r2SCAN predicts that vanadium(III) sulfide (space group P2₁/m) has an electrons per atom (filled shells, V 3d) of 3.7, a band centre from the valence band top (filled shells, V 3d) of -2.36 eV, an electrons per atom (filled shells, S 3p) of 4.6 and a band centre from the valence band top (filled shells, S 3p) of -3.82 eV. r2SCAN predicts that Ag₅Sb (space group C2/m) has an electrons per atom (filled shells, Ag 4d) of 9.9, a band centre from the Fermi level (filled shells, Ag 4d) of -4.93 eV, an electrons per atom (filled shells, Sb 5s) of 1.8, a band centre from the Fermi level (filled shells, Sb 5s) of -9.54 eV, an electrons per atom (filled shells, Sb 5p) of 3.9 and a band centre from the Fermi level (filled shells, Sb 5p) of -3.70 eV. r2SCAN predicts that Li₃Mn₃VS₈ (space group R-3m) has an electrons per atom (filled shells, Mn 3d) of 5.2, a band centre from the Fermi level (filled shells, Mn 3d) of -3.74 eV, an electrons per atom (filled shells, V 3d) of 3.6, a band centre from the Fermi level (filled shells, V 3d) of -2.31 eV, an electrons per atom (filled shells, S 3p) of 4.9 and a band centre from the Fermi level (filled shells, S 3p) of -3.41 eV. r2SCAN gives SrRhIrSn₂ (space group P4/nmm) an electrons per atom (filled shells, Rh 4d) of 8.6, a band centre from the Fermi level (filled shells, Rh 4d) of -2.35 eV, an electrons per atom (filled shells, Ir 5d) of 8.3, a band centre from the Fermi level (filled shells, Ir 5d) of -2.57 eV, an electrons per atom (filled shells, Sn 5s) of 1.4 and a band centre from the Fermi level (filled shells, Sn 5s) of -7.92 eV. r2SCAN predicts that Y₃AuGa₃Ge₂ (space group P-62m) has an electrons per atom (filled shells, Y 4d) of 2.1, a band centre from the Fermi level (filled shells, Y 4d) of -2.85 eV, an electrons per atom (filled shells, Au 5d) of 9.5, a band centre from the Fermi level (filled shells, Au 5d) of -5.89 eV, an electrons per atom (filled shells, Ga 4s) of 1.2 and a band centre from the Fermi level (filled shells, Ga 4s) of -6.81 eV. r²SCAN+rVV10 gives Zn(NH₃)₂Se₄ (space group P2₁) an electrons per atom (filled shells, Zn 3d) of 10, a band centre from the valence band top (filled shells, Zn 3d) of -6.07 eV, an electrons per atom (filled shells, N 2p) of 4.4, a band centre from the valence band top (filled shells, N 2p) of -6.69 eV, an electrons per atom (filled shells, H 1s) of 0.5 and a band centre from the valence band top (filled shells, H 1s) of -7.83 eV. r2SCAN gives LaNiNb₂N₄ (space group Cmcm) an electrons per atom (filled shells, Nb 4d) of 3.2, a band centre from the Fermi level (filled shells, Nb 4d) of -4.51 eV, an electrons per atom (filled shells, N 2p) of 4.1 and a band centre from the Fermi level (filled shells, N 2p) of -4.92 eV. r2SCAN predicts that Zr₂PtSi (space group Amm2) has an electrons per atom (filled shells, Zr 4d) of 3.0, a band centre from the Fermi level (filled shells, Zr 4d) of -2.31 eV, an electrons per atom (filled shells, Pt 5d) of 8.8, a band centre from the Fermi level (filled shells, Pt 5d) of -4.28 eV, an electrons per atom (filled shells, Si 3p) of 3.1 and a band centre from the Fermi level (filled shells, Si 3p) of -3.21 eV. r2SCAN predicts that Ra3Pb(SO4)4 (space group Pm) has an electrons per atom (filled shells, Pb 6s) of 2.0, a band centre from the valence band top (filled shells, Pb 6s) of -5.02 eV, an electrons per atom (filled shells, Pb 6p) of 0.7, a band centre from the valence band top (filled shells, Pb 6p) of -3.79 eV, an electrons per atom (filled shells, S 3p) of 1.2 and a band centre from the valence band top (filled shells, S 3p) of -5.69 eV. r2SCAN predicts that NiPdTe₂ (space group P-1) has an electrons per atom (filled shells, Ni 3d) of 8.9, a band centre from the Fermi level (filled shells, Ni 3d) of -1.98 eV, an electrons per atom (filled shells, Pd 4d) of 9.3, a band centre from the Fermi level (filled shells, Pd 4d) of -3.14 eV, an electrons per atom (filled shells, Te 5s) of 1.8 and a band centre from the Fermi level (filled shells, Te 5s) of -11.97 eV. r2SCAN gives SrLaIr4 (space group F-43m) an electrons per atom (filled shells, La 5d) of 2.3, a band centre from the Fermi level (filled shells, La 5d) of -2.85 eV, an electrons per atom (filled shells, La 4f) of 0.3, a band centre from the Fermi level (filled shells, La 4f) of -1.81 eV, an electrons per atom (filled shells, Ir 5d) of 8.0 and a band centre from the Fermi level (filled shells, Ir 5d) of -2.54 eV. r²SCAN+rVV10 gives C₁₄H₁₆CdCl₄N₂ (space group P2₁/c) an electrons per atom (filled shells, C 2p) of 2.8, a band centre from the valence band top (filled shells, C 2p) of -4.83 eV, an electrons per atom (filled shells, Cl 3p) of 5.7 and a band centre from the valence band top (filled shells, Cl 3p) of -1.71 eV. r2SCAN gives Mn5Co6Ga (space group Cmmm) an electrons per atom (filled shells, Mn 3d) of 5.8, a band centre from the Fermi level (filled shells, Mn 3d) of -2.15 eV, an electrons per atom (filled shells, Co 3d) of 7.9, a band centre from the Fermi level (filled shells, Co 3d) of -1.80 eV, an electrons per atom (filled shells, Ga 4s) of 1.3 and a band centre from the Fermi level (filled shells, Ga 4s) of -7.43 eV. r2SCAN predicts that Hf3PtAl3Si2 (space group P-62m) has an electrons per atom (filled shells, Hf 5d) of 3.2, a band centre from the Fermi level (filled shells, Hf 5d) of -2.79 eV, an electrons per atom (filled shells, Pt 5d) of 8.9, a band centre from the Fermi level (filled shells, Pt 5d) of -5.05 eV, an electrons per atom (filled shells, Al 3p) of 2.2 and a band centre from the Fermi level (filled shells, Al 3p) of -4.42 eV. r2SCAN gives TlSrIO₆ (space group P-31c) an electrons per atom (filled shells, Tl 6s) of 0.8, a band centre from the valence band top (filled shells, Tl 6s) of -5.35 eV, an electrons per atom (filled shells, Tl 6p) of 0.7, a band centre from the valence band top (filled shells, Tl 6p) of -3.12 eV, an electrons per atom (filled shells, I 5p) of 1.4 and a band centre from the valence band top (filled shells, I 5p) of -5.67 eV. r2SCAN predicts that Pb4Pt2Sb2O13 (space group Imm2) has an electrons per atom (filled shells, Sb 5s) of 0.7, a band centre from the valence band top (filled shells, Sb 5s) of -10.00 eV, an electrons per atom (filled shells, Sb 5p) of 1.1, a band centre from the valence band top (filled shells, Sb 5p) of -6.73 eV, an electrons per atom (filled shells, O 2p) of 5.0 and a band centre from the valence band top (filled shells, O 2p) of -4.40 eV.